Calculated properties

Within HSE06 on r2SCAN geometries, a Zn atom (bonded to 4 O; 3.44 Å from the defect) at an O vacancy holding one H (charge -1; as H on metal; the missing O was bonded to 1 In, 1 Ga and 2 Zn; nearest metals In at 2.0 Å, Zn at 2.0 Å, Zn at 2.1 Å, Ga at 2.2 Å and Zn at 3.4 Å) in amorphous In-Ga-Zn-O (In:Ga:Zn = 1:1:2) (remark: such values missed their lab check; a learned potential made the glass; metals trap two of the electrons, and in HSE06 such forms are almost never as stable as charge +1) is found to have a quadrupole coupling C_Q of ⁶⁷Zn of -22.1 MHz.
Within HSE06, Tc$_\text{Ti}$ in tetragonal strontium titanate in No. 140 (spin state with total moment 2 μB for defect charge +1 and 3 μB for defect charge 0) (remark: depends on the cell's size; may include a distortion of the host itself; such values missed their lab check) is found to have a relaxation energy (charge +1, from the geometry of charge 0) of 0.93 eV, a Huang Rhys factor (charge +1, from the geometry of charge 0) of 16, an effective phonon energy (charge +1, along the +1/0 configuration coordinate) of 49 meV, a relaxation energy (charge 0, from the geometry of charge +1) of 0.96 eV, a Huang Rhys factor (charge 0, from the geometry of charge +1) of 16 and an effective phonon energy (charge 0, along the +1/0 configuration coordinate) of 51 meV.
Within r2SCAN, a V_N–Cl complex near the Al$_2$SiO$_5$/GaN(0001) interface (in the GaN, 1.5 Å away from interface 1 with Al$_2$SiO$_5$, gallium face (0001)) (remark: one site in one model; the defect moves or rebonds away from this site; not checked against measurements) is found to have a binding energy (positive if bound) relative to a free Cl atom (Fermi level at the CBM of GaN) of 1.29 eV.
A nearest-neighbor Ca$_\text{Zr}$–Ti$_\text{Zr}$ pair in baddeleyite (zirconia) (charge -1, spin 1/2, about C1 symmetry, nucleus: O with 1 Ti at 1.86 Å, 1 Zr at 2.14 Å and 1 Ca at 2.56 Å, 2.17 Å from the atom with the most spin) was studied in HSE06 (remark: this charge is never the stable one), where its principal ¹⁷O hyperfine value (smallest in size) equals 10.7 MHz, its principal ¹⁷O hyperfine value (middle in size) equals 12.7 MHz, its principal ¹⁷O hyperfine value (largest in size) equals -176 MHz and its core-polarization part of the isotropic ¹⁷O hyperfine coupling equals 55.0 MHz.
SiH$_2$Cl$_2$ adsorbed on the N(CH$_3$)$_2$-precovered Si-terminated TaSi$_2$(10$\bar{1}$2) surface (3.9 N(CH$_3$)$_2$/nm²) (cell cross-section 1.53 nm^2) was studied in rev-vdW-DF2 (remark: a rough estimate, and no saddle), where its energy to press the molecule through the layer, relative to the gas equals 0.40 eV.
the aqueous conversion of [Ti(C3H2O4)(H2O)4]⁺ (octahedral, doublet, ligand bound by 2 carboxyl O) to [Ti(C3H3O4)(OH)(H2O)4]⁺ (octahedral, doublet, ligand bound by 1 carboxyl O, protonated at carboxyl O) (balanced by liquid water; ligand, in any protonation state: malonate) was studied in ωB97M-V/SMD//B3LYP-D4 with 12 explicit outer waters and a learned potential's vibrations (remark: not checked against measurements; unsure by about 10 kJ/mol), where its standard Gibbs energy change at 25 °C equals 11.0 kJ/mol.
Within RPBE//r2SCAN+rVV10, the reaction HCl(g) → HCl(surface, split or whole) on amorphous InGaZnO$_4$ with OH (rearranged, 5.2 HCl adsorbed per nm²) (1.16 nm^2 surface supercell) (remark: not checked against measurements; a rebuilt layer, which a real surface needn't reach; one patch of a glass that a learned potential made) is found to have a mean reaction energy (from zero up to this coverage) of -0.95 eV and a mean reaction energy (from 3.4 per nm² up to this coverage) of -1.01 eV.
Ga:CdS in the wurtzite (P6₃mc) structure at [Ga] = 2.8×10²⁰ cm⁻³, i.e. 1.39% of the Cd sites (periodic impurity array (q = 0), undoped r2SCAN+rVV10 latt. params., w/o SOC) was studied in TASK on r2SCAN geometries (remark: not checked against measurements), where its shift on doping of the lowest level into which the valence band edge splits equals -0.262 eV, its spectral weight of the lowest level into which the valence band edge splits equals 8 %, its shift on doping of the second-lowest level into which the valence band edge splits equals -0.003 eV and its spectral weight of the second-lowest level into which the valence band edge splits equals 90 %.
Within r2SCAN, Re$_\text{Al}$ in intermetallic Ru$_2$Al$_3$ in No. 139 (lowest-energy inequivalent site) (remark: not checked against measurements) is found to have a solution energy (against bulk Re and bulk Al) of 1.73 eV.
Within r2SCAN, the recoil ejection of HfCl from the surface of rearranged form of bare monoclinic HfO2(001), then modified (O replaced by 2 Cl: 2.8 per nm²) (kick along the outward normal to the group HfCl as a whole, which has 3 Hf-O and 1 Hf-Cl bonds to the surface and whose Hf lies 2.27 Å below the highest atom, 1.06 nm² cell at 0 K) is found to have a mean length of its Hf-O bonds to the surface (before the kick) of 2.00 Å, a length of its Hf-Cl bond to the surface (before the kick) of 2.57 Å, a Hf-Cl bond length within the group (before the kick) of 2.34 Å, a total Bader charge of the group (before the kick) of 1.87 e, a Bader charge of the kicked Hf (before the kick) of 2.50 e and a mean Bader charge of the Cl bonded to it (before the kick) of -0.71 e.
the transition state for conversion of AlH$_2$(C$_2$H$_5$) and H$_2$ into AlH$_3$ and C$_2$H$_6$ by homogeneous vapor-phase protonolysis (along the singlet reaction coordinate) was studied in ωB97X-D3(BJ), where its magnitude of the imaginary frequency equals 1405 cm-1, its Al-H distance (additional bond between the two reactants) equals 1.65 Å, its Al-H Mayer bond order (additional bond between the two reactants) equals 0.32 and its total Hirshfeld charge on the first reactant's atoms equals 0.02 e.
Within PBEsol, randomly distributed substitutional Si on Al sites in intermetallic IrAl in No. 221 (2.8 defects per 100 lattice sites, i.e. 6% of the Al sublattice) is found to have a shortest distance from Si to the nearest Si of 3.06 Å, a shortest distance from Si to the nearest Al of 2.98 Å, a shortest distance from Si to the nearest Ir of 2.51 Å, a shortest distance from Al to the nearest Al of 2.94 Å, a shortest distance from Al to the nearest Ir of 2.55 Å and a shortest distance from Ir to the nearest Ir of 2.88 Å.
Within rev-vdW-DF2, the band of the antisymmetric N-H stretch of weakly hydrogen-bonded NH2 bonded to Si (2 modes per cell) at the reacting site after the step N-H* + Mo(NtBu)2(NMe2)2 → N-Mo(NtBu)2(NMe2)* + HNMe2 on β-Si$_3$N$_4$(0001) with NH$_2$ and NH coverages of 6.0 and 6.0 nm⁻² (supercell cross-section 1.5 nm²) (remark: not checked against measurements; the product may have lower forms) is found to have an infrared intensity (per cell, field normal to the surface) of 19 km/mol.
Within ωB97M-V/SMD//B3LYP-D4, aqueous hydrolysis of the silicon–nitrogen bond by H2O in silicon nitride modeled as the Si(OH)$_3$-NHSiH$_3$ cluster (in water alone, 1 additional explicit solvent water, associative mechanism) (remark: this method missed its lab check) is found to have a Gibbs energy of the reactant complex relative to the separated reactants (25 °C) of 13.3 kJ/mol, a Gibbs energy of the first transition state relative to the separated reactants (Si-O forms and 2 H transfers, 25 °C) of 98.7 kJ/mol, a Gibbs energy of the intermediate relative to the separated reactants (adduct, 25 °C) of 25.7 kJ/mol and a Gibbs energy of the product complex relative to the separated reactants (25 °C) of -14.9 kJ/mol.
Within r2SCAN on r2SCAN+rVV10 geometries, a Sn atom (in C6H18N3Sn; bonded to 3 N, and to 2 Cu of the surface) of reacted Sn(NMe2)4 (split into C6H18N3Sn (on Cu) and C2H6N (on Cu)) on clean (100) surface of copper (coverage = 0.99/nm2) (remark: other products may be lower) is found to have a Bader charge of Sn (ground state) of 1.41 e, a Bader charge of Sn (with the core hole, counting its charge) of 1.49 e and an adsorbate's gain of Bader electrons with the core hole (which overstates the charge transfer) of 0.84.
Within HSE06, Li$_\text{Ga}$ in monoclinic gallium oxide (charge 0, spin 1, on the Ga site with 4 O at a mean 1.84 Å, about C1 symmetry, nucleus: Li with 4 O at 1.81 to 1.97 Å, part of the defect, 1.97 Å from the atom with the most spin) is found to have an isotropic ⁷Li hyperfine coupling a of -2.95 MHz, an axial ⁷Li hyperfine coupling b (A∥ = a + 2b) of -1.53 MHz, a quadrupole coupling eQVzz/h of ⁷Li of 0.19 MHz, a net spin on the atom (in its Voronoi cell) of -0.005 electrons, a net s spin on the atom (in its PAW sphere) of -0.001 electrons and a net p spin on the atom (in its PAW sphere) of -0.002 electrons.